Computed values

- vertical heterostructure of one PtS2 monolayer on one polar α-In2Se3-type Ga2Te3 monolayer, (2×2)/(√3×√3)R30° supercell, polar layer strained to match, polarization pointing away from PtS2 on its octahedral side: HSE06-D3(BJ) on r2SCAN+rVV10 geometries (remark: not checked against measurements) change in electrostatic potential from the vacuum below to the vacuum above -1.010 V
- Cu (Fm-3m), adsorbed atomic B on the (111) surface, unreconstructed, with the B step (close-packed, with a triangular microfacet), on the vicinal (332) surface with terraces 11.7 Å wide, one B per 7.6 Å of step, with B in the terrace's middle, in an fcc hollow, bonded to 3 Cu of the terrace: PBEsol (remark: not checked against measurements) relative energy ΔE with respect to the most favorable terrace site 0.01 eV
- wurtzite AlN (No. 186), platinum substitutional on aluminum, charge -1, spin 1, about Cs symmetry, nucleus: Al with 4 N at 1.85 to 1.90 Å, 3.1 Å from the atom with the most spin, mean of 2 alike: r2SCAN on HSE06 geometries (remark: the isotropic part lacks core polarization) isotropic component of the aluminum-27 hyperfine interaction -4.79 MHz, b(²⁷Al) = (A_∥ − A_iso)/2 -0.34 MHz
- diamond (Fd-3m) with In on 3.12% of the C sites (5.5×10²¹ cm⁻³), periodic array of neutral dopants, at the undoped r2SCAN lattice, no spin-orbit coupling: LAK on r2SCAN geometries (remark: not checked against measurements; its carriers are neither clearly free nor bound; the valence band edge is ill-defined) calculated mean energy of the second-lowest impurity band in the gap above the valence band edge 0.89 eV, calculated onset of the second-lowest impurity band in the band gap above the VBM 0.45 eV, calculated highest energy of the second in-gap impurity band from the bottom above the top of the valence band 1.60 eV, fraction of states filled in the second-lowest impurity band in the band gap 76 %, fraction of the second-lowest impurity band in the gap localized on In 26 %, weight on atoms neighboring In of the second-lowest impurity band in the band gap 37 %